{"formula": "AgPdZr", "sg": "No. 107", "case": "(1 1 0) surface plane, 9.8 Å slab", "xc": "rev-vdW-DF2", "electronic DOS in a window of about ±0.2 eV centered on the Fermi energy [states/eV per atom]": 0.628}